Calculated properties

## BaB2HfO6 (R-3c)
GGA-PBEsol results
bulk modulus: 99 GPa

## orthorhombic Cu1 Hf1 Ir1 (Cmcm, orthorhombic)
PET-MAD-S 1.6 (machine-learned potential) results
bulk modulus: 184 GPa

## tetragonal Ba1 Co1 Cu1 P2 (I4̄m2, tetragonal)
GGA-PBEsol results
bulk modulus: 82 GPa

## tetragonal ordered PbS₀.₈Se₀.₂ (I4/mmm, tetragonal)
GGA-PBEsol results
bulk modulus: 58 GPa